| formula | space group | system | method | remark | result |
|---|---|---|---|---|---|
| HZO (HfZrO4) | #7 | F-on-O substitution adjacent to the H interstitial, polar orthorhombic phase, Hf and Zr in alternate (001) planes, charge -1, spin 1/2, on the O site with 1 Hf and 2 Zr at a mean 2.11 Å, about C1 symmetry, nucleus: Zr with 1 H at 2.04 Å, 6 O at 2.06 to 2.55 Å and 1 F at 2.50 Å, 3.51 Å from the atom with the most spin | r²SCAN on HSE06 geometries | hardly checked against measurements for such a metal; this charge is never the stable one; the orbital term is left out, and may be large; the isotropic part lacks core polarization; in a test radical the isotropic part was over 25% off the all-electron value | anisotropic component (A∥ − A_iso)/2 of the ⁹¹Zr hyperfine tensor -6.93 MHz |
| CsGa7 | #166 | r2SCAN-relaxed structure | DFT (PBEsol) | - | average Fermi velocity 6.54 ×10⁵ m/s |
| surface-fluorinated rutile-type SnO2(110) with initial F densities of 4.7 nm⁻² (terminal) and 4.7 nm⁻² (bridging), after HF adsorption to 4.7 nm⁻² | - | 1.29 nm² slab cell | r²SCAN+rVV10 | a rebuilt layer, which a real surface needn't reach; sensitive to the slab's thickness | mean Bader charge of added H bonded to 1 O 0.68 e; r(H-O), average bond length for added H atoms bonded to 1 O 0.995 Å |
| amorphous InGaZnO4 with a low mass density of 5.24 g cm⁻³ | - | Zn atom (bonded to 4 O at 1.92 to 2.16 Å), quenched structure 8, no defects | HSE06 on r²SCAN geometries | such values missed their lab check; a learned potential made the glass; the sign means little, as η is near 1 | C_Q (e²qQ/h) of ⁶⁷Zn -20.4 MHz |
| wurtzite ZnO | P63mc | Rh on Zn's site, net spin 2 μB at charge +1 and 3 μB at charge 0 | DFT (r2SCAN) | - | mass-weighted atomic displacement between the relaxed +1 and 0 charge states 6.44 amu^½ Å; maximum ionic displacement between the +1 and 0 charge states 0.80 Å |
| a free-standing (101) film of 6 cation layers cut from tetragonal (P42/nmc) ZrO2 | - | indexed on a 3.6 × 3.6 × 5.2 Å cell, bare, doped with 1 Sr for Zr and 1 O vacancy per 45 Å² cell, dopants in the outermost cation layer | PBEsol on r²SCAN+rVV10 geometries | the same calculation in r2SCAN+rVV10 missed its lab check; the doped film is only metastable with the dopants in the middle | segregation energy from the film's middle (negative if favorable) -1.813 eV per Sr |
| HI/hydroxylated α-Al2O3(0001), bridging OH density 15.3 nm⁻² | - | molecular adsorption, coverage 0.73 nm⁻² | r²SCAN+rVV10 | at best metastable, as a reacted form is lower in r2SCAN+rVV10 | surface preparation energy (distortion to the adsorption geometry) 0.02 eV; E_def(adsorbate) 0.00 eV; interaction energy between the deformed adsorbate and the deformed surface -0.45 eV; non-local van der Waals contribution to the adsorption energy -0.17 eV; ΔZPE_ads 0.04 eV; highest harmonic ν̃ of the adsorbate 2210 1/cm |
| isolated neutral Ni–Xe atom pair | - | lowest potential curve found, separated-atom asymptote set to zero | scalar-relativistic CCSD(T) | not checked against measurements; less sure, as one determinant describes the pair poorly | interaction energy ΔE_int at 2.8 Å 0.200 eV |
| single Co adatom on bare CoSi2(111), ending in a Si-Co-Si trilayer | - | - | RPBE | the same calculation in r2SCAN+rVV10 missed its lab check on barriers | ΔE_hop, easy direction 1.727 eV |
| the aqueous cleavage of the Si-N bond of Si(NH2)F2-N(SiH3)2 (a cluster model of silicon nitride) by F⁻ | - | 3 further explicit waters, etchant at 1 mol/L, associative path | PBE0-D3(BJ)/SMD//B3LYP-D4 | this method missed its lab check; the change with temperature is unreliable; probably overstates the barrier, as another protonated group would leave first; ωB97M-V's Si-N barriers are far below those from measured etch rates | log10 of the per-bond transition state theory rate in s⁻¹ at 80 °C in 1 M etchant 3.1 |
| reaction Mo((CH3)3CN)2(CH3)Cl* → Mo((CH3)3CN)2Cl* + CH3* on Mo(110) | - | - | harmonic transition-state theory on r²SCAN+rVV10//rev-vdW-DF2 | the same calculation in rev-vdW-DF2 missed its lab check on barriers; a ligand is bound by another atom than usual; further bonds break past the saddle | lg(k_fwd/s⁻¹) at 200 °C 10.7; lg(k_fwd/s⁻¹) at 300 °C 11.1; lg(k_fwd/s⁻¹) at 400 °C 11.4 |
| monoclinic P21/c HfO2 with uncompensated V_O on 3.12% of the O sites | - | relaxed lattice, Hf32O62 simulation cell | DFT (LDA) | not checked against measurements | relative energy (polar Pca2_1 phase = 0) -41.5 meV per formula unit |
| isolated neutral Sr–Ta atom pair | - | screened-to-unscreened ratio of the internuclear potential, for the lowest state found | scalar-relativistic r²SCAN | not checked against measurements | ratio of the interatomic potential to the unscreened nuclear Coulomb repulsion at 0.8 Å 0.0115; ratio of the interatomic potential to the unscreened nuclear Coulomb repulsion at 0.9 Å 0.00804; ratio of the interatomic potential to the unscreened nuclear Coulomb repulsion at 1 Å 0.00563 |
| the gas-phase silylation NiCp2 + SiH4 → Ni(SiH3)Cp + CpH | - | - | transition-state theory with Eckart tunneling on PBE0-D3(BJ)//ωB97X-D3(BJ) | not checked against measurements | base-10 logarithm of the limiting high-pressure rate constant k_∞ in cm³ molecule⁻¹ s⁻¹ at 100 °C -32.5; base-10 logarithm of the limiting high-pressure rate constant k_∞ in cm³ molecule⁻¹ s⁻¹ at 200 °C -28.2; base-10 logarithm of the limiting high-pressure rate constant k_∞ in cm³ molecule⁻¹ s⁻¹ at 300 °C -25.4; base-10 logarithm of the limiting high-pressure rate constant k_∞ in cm³ molecule⁻¹ s⁻¹ at 400 °C -23.3 |
| wurtzite gallium nitride | - | Sc-on-Ga substitution, each chemical potential set to the energy per atom of the pure element | r²SCAN with HSE06 band edges | not checked against measurements | defect formation enthalpy with the Fermi energy at midgap -1.97 eV; favoured charge state with the Fermi energy at the middle of the band gap 0.00 e |
| gas-phase dissociative ionization e⁻ + AlMe2(NSi2H6) → AlMe2⁺ + NSi2H6 + 2 e⁻ | - | - | PBE0-D3(BJ)//ωB97X-D3(BJ) | not checked against measurements | thermochemical onset at 0 K 10.95 eV |